We ran r2SCAN meta-GGA on TaMn2Co3 in #65 and found that its density of states within about 0.4 eV of the Fermi level is 0.345 states/eV per atom, its spin polarisation near the Fermi level is 66.28 %, its shear modulus (Hill average) is 108.2 GPa, its Young's modulus (Hill average) is 273.0 GPa, its largest spin moment on one atom is 3.558 μB and its Poisson's ratio (Hill average) is 0.262.